Calculations on orthorhombic LiBaSb in Pnma with the study of doping limits (r2SCAN+rVV10, against HSE06's band edges) yield a p-type doping limit above the valence-band top of -0.81 eV and a n-type doping limit below the conduction-band bottom of -0.51 eV.
With r2SCAN+rVV10, we obtain for monoclinic TiSeCl in P21/m a volume of 22 Å³/atom.